Calculated properties

a free-standing (10-10) film of 6 cation layers cut from wurtzite (P63mc) ZnO, 2×1 cell, bare, doped with 1 In for Zn and 1 N for O per 34 Å² cell, dopants in the second cation layer / r²SCAN+rVV10 (remark: not checked against measurements) / shortest interatomic distance between In and N: 2.08 Å / avg. bond-vector change (far from dopants): 0.01 Å
unfunctionalized GaN(10-10), ordered monolayer of the amine C6H7N (R-NH2 → RNH2*, R = phenyl), surface density 4.06 molecules per nm², 2 in each cell / BEEF-vdW on rev-vdW-DF2 geometries (remark: not checked against measurements; protons moved, so the layer isn't quite the equation's product) / average reaction energy per adsorbate (uncoated surface and gas as reference, negative = favourable): -1.96 eV
4H-SiC:Tl (P63mc, 1.56% of C sites, [Tl] = 7.6×10²⁰ cm⁻³), uncharged dopants in a regular array, each on a hexagonal site next to 4 silicon atoms, r2SCAN lattice as before doping, 3m symmetry at the dopant, SOC ignored / HSE06 on r²SCAN geometries (remark: not checked against measurements; another form is close in energy, and other methods may prefer it) / computed mean energy of the second-lowest minority-spin Tl p level in the gap (above the valence band edge): 2.25 eV / computed bottom of the second-lowest minority-spin Tl p level in the gap (above the valence band edge): 2.19 eV / computed top of the second-lowest minority-spin Tl p level in the gap (above the valence band edge): 2.33 eV / filling of the second-lowest minority-spin Tl p level in the gap: 20 % / share on Tl of the second-lowest minority-spin Tl p level in the gap: 31 %
Ba/Nb co-substituted Pca2₁ HfO$_{2}$ (Ba on 6.25% of cation sites, Nb on 12.5% of cation sites), cell and ions relaxed to zero stress, single Hf$_{26}$Nb$_{4}$Ba$_{2}$O$_{64}$ SQS cell / r²SCAN+rVV10 / effective coordination number of O: 3.2 / mean bond length at O sites: 2.119 Å
SiH3Cl adsorbed on Ni-terminated δ-Ni2Si(100) (axes b < a < c) precovered with 2.9 PF3 per nm², 1.05 nm² cell / r²SCAN+rVV10//rev-vdW-DF2 (remark: the same calculation in rev-vdW-DF2 missed its lab check on clean surfaces; an adsorbed state may be short-lived; it may split as it lands) / adsorbate binding energy (negative = attractive): -1.83 eV / E$_{ads}$ − E$_{ads}$(clean surface), positive if weaker: 0.29 eV
clean (0001) surface of ruthenium, band of the Ru-F stretch of F bonded to Mo and Ru (mixed with the antisymmetric Mo-F stretch of F bonded to Mo and Ru; 3 modes per cell) at the reacting site after the step MoF6 → MoF5* + F*, simulation cell of 1.0 nm² / PBEsol (remark: such values missed their lab check in r2SCAN+rVV10; the product may have lower forms) / ω$_{harm}$ (intensity-weighted mean): 343 cm^-1
a-Si:H (10% H, H$_{12}$Si$_{108}$ cell), reaction Si-H + HBr → Si-Br + H2 of one molecule with one Si-H bond, reacting bond 1.49 Å long, chosen for a low transition-state energy, attacked atom Si bonded to H (1.49 Å) and three Si (2.37, 2.42, 2.48 Å), leaving atom H bonded to 1 Si / transition-state theory on r²SCAN+rVV10 (remark: not checked against measurements; a learned potential made the glass; other bonds change too; may be several orders of magnitude too high; the highest of 3 saddles; a higher saddle may lie on the way; the gap nearly closes, so one determinant may be unreliable; no tunnelling or back reaction) / log10 of the first-order rate constant in s⁻¹ at 25 °C for a molecule adjacent to the bond: 7.0
amorphous SiO$_{2}$ surface with an OH density of 4.1 nm⁻², etch step (*O)3Si(OH) + HF(g) + NH3(g) → (*O)2SiF(OH) + *OH + NH3(g) (HF breaking the Si-O back bond, with NH3 as the proton's relay), initial Si site coordination: 4 O at 1.59/1.61/1.64/1.65 Å, A$_{cell}$ = 1.45 nm² / ωB97M-V//r²SCAN+rVV10 (remark: r2SCAN+rVV10 missed its lab check on barriers; one patch of a glass that a learned potential made; one site of one small amorphous model; the surface is metastable, as it has a lower form) / ΔE‡ relative to the adsorbed state: 0.77 eV / saddle-point energy relative to the separated reactants: -0.85 eV / reverse barrier from the adsorbed products: 1.25 eV / max_(i<j) (E$_{j}$ − E$_{i}$) along the reaction path, including desorption: 0.81 eV
EtCpH adsorbed on Al-terminated Ni2Al3(10-11), EtCpH: 1-ethylcyclopentadiene / detailed balance with unit sticking on optB88-vdW//rev-vdW-DF2 (remark: the same calculation in rev-vdW-DF2 missed its lab check on binding energies) / log10 k$_{des}$ (s⁻¹) at 200 °C: -2.6 / log10 k$_{des}$ (s⁻¹) at 300 °C: 1.1 / log10 k$_{des}$ (s⁻¹) at 400 °C: 3.7
aqueous cleavage of the Si-Ge bond of SiH-Ge at a corner of a ten-atom cage cut from silicon and capped with H, as on a (111) face, with Si elsewhere (a cluster model of SiGe) by water, associative pathway in pure water, 3 extra explicit H2O / B3LYP-D4/C-PCM (remark: this method missed its lab check; rough, as its top isn't a saddle; ωB97M-V's barriers for Ge and SiGe are far above those from measured etch rates) / free-energy increase ΔG at 25 °C between the two states identified by ωB97M-V as setting the barrier: 131.6 kJ mol⁻¹
GaAs(110) slab, initially bare, with O surface coverage of 17.7 atoms per square nanometre, cell area 1.35 nm² / r²SCAN+rVV10 (remark: a rebuilt layer, which a real surface needn't reach; this method missed its lab check on level shifts) / HOMO level of the slab's upper half relative to vacuum: -5.94 eV / LUMO level of the upper half of the slab relative to vacuum: -3.94 eV
wurtzite aluminum nitride, Au at the Al position, charge -2, atom: N with 3 Al at 1.82 Å and 1 Au at 2.21 Å, 2.2 Å from the defect / PBEsol ΔSCF on r²SCAN geometries (remark: such values missed their lab check) / N 1s core-level shift relative to the perfect crystal: -1.46 eV
thermal ALD of Ni on Ni(111) from Ni(Me-amd)2, then HCHO, doses: 10 Pa for 2 s then 100 Pa for 10 s, with 5 s purges, Me-amd: N,N'-dimethylacetamidinate / a mean-field microkinetic model on rev-vdW-DF2 (worse than guessing on published processes) (remark: this model missed its lab check; may miss an oxide, with no Hubbard U; the model has no sink for the precursor's carbon, so any that stays limits growth; self-limited growth, with solid C favoured) / net Ni gain per ALD cycle at a substrate temperature of 300 °C: 0.41 atoms/nm² / net Ni gain per ALD cycle at a substrate temperature of 400 °C: 0.53 atoms/nm²
amorphous In-Ga-Zn oxide (In:Ga:Zn = 1:3:6), Zn atom (bonded to 4 O at 1.95 to 2.04 Å), defect-free, quenched sample 6 / r2SCAN (remark: such values missed their lab check; a learned potential made the glass) / ⁶⁷Zn quadrupole coupling constant (C_Q): 19.0 MHz / asymmetry parameter of the nuclear quadrupole interaction: 0.49
zero-bias junction of FE Hf$_{0.5}$Zr$_{0.5}$O$_{2}$(001) (Pca2_1) with N-terminated TiN(111) on both sides, 6 cation planes thick, ordered alloy, rock-salt TiN strained to the film, abrupt single-domain model, polarization relative to cubic fluorite, planes numbered from the interface the polarization points away from / r²SCAN+rVV10 (remark: not checked against measurements; an electrode reconstructed) / out-of-plane polar cation–anion displacement in cation layer 2: 0.37 Å / out-of-plane polar cation–anion displacement in cation layer 3: 0.38 Å / out-of-plane polar cation–anion displacement in cation layer 4: 0.40 Å / out-of-plane polar cation–anion displacement in cation layer 5: 0.41 Å
amorphous Ga-Zn oxide (Ga:Zn = 5:1), Ga atom (neighbours O at 1.83, 1.85 and 1.87 Å; H at 1.55 Å; nearest metal Ga at 3.08 Å; 1.55 Å from the defect) at an O vacancy holding one H (charge -1; as H on metal; the missing O was bonded to 3 Ga and 1 Zn; nearest metals Ga at 1.6 Å, Ga at 1.7 Å, Ga at 2.3 Å, Zn at 2.6 Å and Ga at 3.4 Å) / r2SCAN (remark: not checked against measurements; a learned potential made the glass; metals trap two of the electrons; without the cell's charged background, about 0.2 eV higher per unit of positive charge; with the core hole its sign may differ) / Ga 1s binding energy shift without final-state effects, relative to the Ga average in the defect-free film: -0.17 eV / Ga 1s BE shift (initial state only, same atom, defective minus pristine): -0.24 eV